First-principles data

Calculations on La3Mg [Pm-3m] with MACE-MPA-0 (machine-learned potential) yield a compression modulus of 24 GPa. With PBE, we obtain for TiMoC [P3m1] (+2.4% biaxial strain in the (10-10) plane, other dimensions held) a mean nearest-neighbor separation of 2.125 Å, a minimum distance from C to its nearest neighbors of 2.121 Å and a maximum first-shell C–neighbour separation r_max of 2.150 Å.